Compound  Space group  System  Functional  Remark  Result
RhAl (rhodium aluminide)  Pm-3m, cubic  ruthenium substituting for aluminum  r2SCAN  not checked against measurements; it's magnetic in only some functionals  formation energy above that of the most favorable Ru site, at the Rh-rich extreme where the formation energy of a native defect falls to zero 1.61 eV; formation energy above that of the most favorable Ru site, at the Al-rich extreme where the formation energy of a native defect falls to zero 4.88 eV; ΔE$_{f}$ relative to the most stable Ru site (midpoint chemical potentials) 3.24 eV
Al3Nb  I4/mmm  Ru on Nb's site, D022 structure  PBEsol  not checked against measurements  formation energy above that of the most favorable Ru site, at the Al-rich extreme where the formation energy of a native defect falls to zero 0.00 eV; formation energy above that of the most favorable Ru site, at the Nb-rich extreme where the formation energy of a native defect falls to zero 0.80 eV; ΔE$_{f}$ relative to the most stable Ru site (midpoint chemical potentials) 0.00 eV